Simulation summary

m-ZrO2(-111) hydroxylated with 4.5 bridging OH nm⁻², reaction O-[C3H9Si]* + Hf(NMe2)4 → O-Hf(NMe2)3* + [C3H9Si]NMe2 (Hf(NMe2)4 = tetrakis(dimethylamido)hafnium) at a full inhibitor layer of (dimethylamino)trimethylsilane (bound by SiMe3(NMe2) + H* → SiC3H9* + C2H7N; 3.0 per nm²), lateral cell area: 1.33 nm² / HSE06-D3(BJ)//r2SCAN+rVV10 (remark: not checked against measurements; from a constrained structure, not a true saddle) / E_TS relative to the separated reactants 3.39 eV / E_TS − E_IS, with the adsorbed state as initial state (IS) 4.17 eV
anatase TiO2(001) hydroxylated to 4.7 terminal OH groups/nm², surface O atom (bonded to 2 Ti, and to Hf of the adsorbate; 0.9 Å below the adsorbate-free surface's top heavy atom) beside reacted Hf(NMe2)4 (turned into C8H25HfN4 (with H from the slab, on O and Ti)), θ = 0.78 nm⁻² / HSE06 ΔSCF on r2SCAN+rVV10 geometries (remark: its lab check passed, but had no case like this; the real surface's full reconstruction is left out; other products may be lower) / O 1s core-electron binding energy (CEBE) from the adsorbate-free substrate's vacuum level on a scale anchored to one measured line 536.33 eV / ΔBE(O 1s) vs. the substrate peak 0.57 eV
aqueous [Cu(C3H4N2)(H2O)4]²⁺, square pyramidal, doublet, ligand bound by 1 ring N, protonated at ring N; ligand, in any protonation state: imidazole / ωB97M-V/SMD//B3LYP-D4 with no outer waters / partial charge on Cu from IAO population analysis 1.45 e / intrinsic atomic orbital charge on the imidazole ligand 0.19 e / average net charge per water ligand from IAO population analysis 0.09 e / max q_IAO(H) 0.444 e / spin population ρ_s(Cu) 0.76
Mo(C6H6)2 adsorbate on Mo(111) / optB88-vdW//rev-vdW-DF2 (remark: the same calculation in rev-vdW-DF2 missed its lab check on binding energies) / harmonic free energy of adsorption at 10 Pa and 200 °C -0.21 eV / harmonic free energy of adsorption at 10 Pa and 300 °C 0.04 eV / harmonic free energy of adsorption at 10 Pa and 400 °C 0.30 eV